Computed values

Formula, Theory, Remark, Result
"isolated Au_ad on Ni(111) (biaxial tension, ε = 1.5%)", transition-state theory on r2SCAN+rVV10 with RPBE's prefactor, "not checked against measurements; only a scale, as the barrier is under 3 kT", hop frequency per pathway in the easiest direction at 250 °C 8.7e+10 s⁻¹; hop frequency per pathway in the easiest direction at 400 °C 1.5e+11 s⁻¹
isolated Y adatom on Cu(111), transition-state theory on RPBE with r2SCAN+rVV10's prefactor, "the same calculation in r2SCAN+rVV10 missed its lab check on barriers; only a scale, as the barrier is under 3 kT", hop frequency per pathway in the easiest direction at 25 °C 8.5e+11 s⁻¹; hop frequency per pathway in the easiest direction at 100 °C 9.4e+11 s⁻¹; hop frequency per pathway in the easiest direction at 250 °C 1.1e+12 s⁻¹; hop frequency per pathway in the easiest direction at 400 °C 1.1e+12 s⁻¹
single niobium adatom on a bare AlN(10-10) surface, transition-state theory on r2SCAN+rVV10, this method missed its lab check on barriers; assumes that the spin changes freely along the path; functionals disagree on its spin, hop frequency per pathway in the easiest direction at 25 °C 2.3 s⁻¹; hop frequency per pathway in the easiest direction at 100 °C 640 s⁻¹; hop frequency per pathway in the easiest direction at 250 °C 380000 s⁻¹; hop frequency per pathway in the easiest direction at 400 °C 1.3e+07 s⁻¹
a single Sn adatom on Rh(111), transition-state theory on RPBE with PBEsol's prefactor, "the same calculation in r2SCAN+rVV10 missed its lab check on barriers; only a scale, as the barrier is under 3 kT", hop frequency per pathway in the easiest direction at 250 °C 1.3e+11 s⁻¹; hop frequency per pathway in the easiest direction at 400 °C 2.3e+11 s⁻¹
"isolated Au_ad on Mo(110) (biaxial tension, ε = 3%)", transition-state theory on r2SCAN+rVV10, not checked against measurements, hop frequency per pathway in the easiest direction at 25 °C 1.2e+08 s⁻¹; hop frequency per pathway in the easiest direction at 100 °C 7.1e+08 s⁻¹; hop frequency per pathway in the easiest direction at 250 °C 5.4e+09 s⁻¹; hop frequency per pathway in the easiest direction at 400 °C 1.7e+10 s⁻¹
adsorbed Cu monomer on ML 1T-HfSe2, transition-state theory on r2SCAN+rVV10, this method missed its lab check on barriers; may depend on the cell and k-mesh, hop frequency per pathway in the easiest direction at 25 °C 280 s⁻¹; hop frequency per pathway in the easiest direction at 100 °C 30000 s⁻¹; hop frequency per pathway in the easiest direction at 250 °C 6e+06 s⁻¹; hop frequency per pathway in the easiest direction at 400 °C 1.1e+08 s⁻¹
single zirconium adatom on a bare TaC(100) surface, transition-state theory on rev-vdW-DF2 with r2SCAN+rVV10's prefactor, the same calculation in r2SCAN+rVV10 missed its lab check on barriers, hop frequency per pathway in the easiest direction at 25 °C 1.5e+10 s⁻¹; hop frequency per pathway in the easiest direction at 100 °C 3.5e+10 s⁻¹
"a single Fe adatom on bare α-quartz SiO2(0001), closed by siloxane bridges", transition-state theory on PBEsol, "the same calculation in r2SCAN+rVV10 missed its lab check on barriers; the prefactor is assumed, and may be tenfold off", hop frequency per pathway in the easiest direction at 25 °C 8.3e+10 s⁻¹; hop frequency per pathway in the easiest direction at 100 °C 2.5e+11 s⁻¹